Computed values

Crystal	Symmetry	Case	Theory	Remark	Result
beta-Si3N4	P63/m	V_N-C_Si, 3-fold Si-coordinated N site, mean distance 1.73 Å, total magnetic moment 0 μB for q = +1 and 1 μB for q = 0	HISS	other motions may carry the capture; such barriers missed their lab check, and real ones can be far lower	Marcus electron-capture barrier, q = +1 0.89 eV
tetragonal SrTiO3	I4/mcm	Os on Ti's site, net spin 0 μB at charge +4 and 1 μB at charge +3	HISS	an unsure charge correction; depends on the cell's size; may include a distortion of the host itself; such barriers missed their lab check, and real ones can be far lower	Marcus electron-capture barrier, q = +4 1.69 eV; classical hole capture barrier at charge +3 from the configuration coordinate diagram 0.00 eV; non-radiative hole-capture barrier by Marcus theory, starting from charge state +3 0.00 eV